First-principles data

* CsO4Br in I4_1/amd: HSE12s calculated smallest direct gap 6.262 eV
* Hf2S3Se in Pm, 2D sheet, 2 layers: r²SCAN+D3(BJ) calculated smallest direct gap 1.262 eV
* (001) Ca5Se4Te surface in I4/m, 11.9 Å film: HSE12+SOC calculated smallest direct gap 3.156 eV
* magnesium beryllium tin arsenide MgBeSn2As4 in I-4, (100) slab, 5.8 Å film: HSE calculated smallest direct gap 1.004 eV